Calculated properties

Compound  Symmetry  Case  Functional  Remark  Result
SiC  P63mc  B on C's site at the triple Shockley stacking fault (5,3) on (0001), 4H polytype, Zhdanov numbers counted towards the Si face, charge -1  PBEsol on rescaled r²SCAN geometries (VASP)  not checked against measurements; uncertain by about 0.01 eV from the potential step across the fault  segregation energy (on the site nearest the fault plane, negative if bound, from the bulk's cubic site, from the side of the polar fault on which the guest's energy is lower) 0.070 eV
ruthenium  P6$_{3}$/mmc  V_Ru at the coherent (10$\bar{1}$2) twin interface  PBEsol on r²SCAN geometries  not checked against measurements; the reference site may not be converged  segregation energy (on the tighter site in the fault plane, negative if bound) -1.208 eV